Computed values

With r2SCAN, we obtain for CrPt₇ (I4/mmm, no. 139) (under uniaxial strain of +1.5% in the [001] direction) a N(E) within ~0.2 eV of E_F of 1.332 states/eV per atom, a DOS spin polarization near E_F of 34.75 %, a largest local spin magnetic moment μ_spin of 3.144 μ_B and a uniaxial normal stress (compression negative) of 2.820 GPa.

With PBEsol, we obtain for W₈Re (I4/mmm, no. 139) a volume per atom of 15.6 A^3/atom.

With PET-OMat-S (machine-learned potential), we obtain for TaV₂Nb₂Si₁₀ (I4/mmm, no. 139) (P = 7.5 GPa) a volume per atom of 13.5 A^3/atom.

With rev-vdW-DF2, we obtain for NiGe2F6 (C2/m) a largest local spin magnetic moment μ_spin of 1.673 μ_B.

Calculations on KIn3P2Te2 (P-4m2) with PBEsol yield a ρ of 4.434 g/cc, a mean nearest-neighbour (NN) spacing of 2.713 angstrom, an a-axis length of 4.291 angstrom, a lattice constant c of 14.25 angstrom and an avg. NN distance at the K site (4 neighbors) of 3.342 angstrom.

Calculations on Zr4MoC4 (I4/m) with PET-OMat-S (machine-learned potential) yield a volume per atom of 13.7 A^3/atom.

Calculations on CrAu₈ (I4/mmm, no. 139) with MACE-MPA-0 (machine-learned potential) yield a volume per atom of 17.9 A^3/atom.

With HSE06, we obtain for BaTiP2 (P4/nmm) a computed band gap of 0.00 eV.

Calculations on Cu2ZnSnS4 (Pmn21) (at 4 GPa) with PBEsol yield an E_onset (α = 10 μm⁻¹) of 1.778 eV, an optical reflectivity at a wavelength of 589 nm of 28.23 %, a RI at 589 nm of 3.121, an Im(ñ) at 589 nm of 0.643, a RI at 193 nm of 2.340 and an Im(ñ) at 193 nm of 1.923. When Cu2ZnSnS4 (I-4) at ambient pressure is measured, the refractive index is 2.715 (at 400 nm, 300 K, spectroscopic ellipsometry).

Calculations on alpha-Ti₃Au (Pm-3m, no. 221) with vdW-DF-cx yield a N(E) within ~0.2 eV of E_F of 1.599 states/eV per atom and an avg. Fermi velocity v_F of 1.888 10⁵ m/s.

With r2SCAN, we obtain for L12 YPt₃ (Pm-3m, no. 221) (remark: without LO-TO splitting) a highest phonon wavenumber at q = 0 (without LO–TO splitting) of 197 cm-1.

With HSEsol, we obtain for C₂N₄O₄Te₃ (C2/c, no. 15) (under uniaxial strain of +2% in the [100] direction) a computed band gap of 1.26 eV.

Calculations on Cd₆TiO₈ (Fm-3m, no. 225) (P = 2 GPa) with GLLB-SC (remark: doubtful: the differences between the cells may be largely numerical noise or rounding) yield a directionally averaged hole effective mass (harmonic mean) of 0.768 m_0.

With r2SCAN, we obtain for Cd₂Zn₃S₂Te₃ (R3m, no. 160) (-2% biaxial strain parallel to (0001)) a volume per atom of 26.6 A^3/atom.

With r2SCAN, we obtain for YMnCuAs2 (I-4m2) (remark: not the ground state; doubtful: it relaxed to a cell whose proportions differ from the given one's by over 8%) a N(E) within ~0.2 eV of E_F of 0.570 states/eV per atom, a DOS spin polarization near E_F of -35.72 % and a largest local spin magnetic moment μ_spin of 3.910 μ_B.

With SevenNet-0 (machine-learned potential), we obtain for Mg₂TaSe₃ (P-3m1, no. 164) a formation enthalpy of -0.84 eV atom⁻¹.

Calculations on MgSnF6 (R-3) with HSE06 yield an a-axis length of 5.422 angstrom, a lattice constant c of 13.69 angstrom, a ρ of 3.672 g/cc and a mean nearest-neighbour (NN) spacing of 1.972 angstrom. In experiments on MgSnF6 (R-3), a = 5.31, c = 13.58 Å (LiSbF6 type).

Calculations on Ta₂Nb₂C₅ (Cm, no. 8) with optB88-vdW yield a N(E) within ~0.2 eV of E_F of 0.394 states/eV per atom.

Calculations on Na₄BaAs₂ (R-3m, no. 166) with SevenNet-l3i5 (machine-learned potential) yield a softest optical mode frequency at q = 0 (negative if unstable) of 53.08 cm-1.

With HSEsol, we obtain for CsHgN₃O₆ (R3, no. 146) a computed smallest valence-to-conduction band gap at the same k-point of 3.449 eV.

With PET-OMAD-S (machine-learned potential), we obtain for Sr₂VPtO₆ (Fm-3m, no. 225) a bulk modulus B of 171 GPa.

Calculations on In₄PAsSb₂ (I-42m, no. 121) with PBEsol yield a computed band gap of 0.00 eV.

With PBEsol, we obtain for Zr₂Pt₃Pd₃ (Pmmm, no. 47) an optical reflectivity at a wavelength of 589 nm of 62.25 %, a RI at 589 nm of 5.777, an Im(ñ) at 589 nm of 3.910, a RI at 193 nm of 1.122 and an Im(ñ) at 193 nm of 2.146.

Calculations on CuAgGa4As2Te4 (C222) (at 8 GPa) with HSEsol yield a computed smallest valence-to-conduction band gap at the same k-point of 1.202 eV.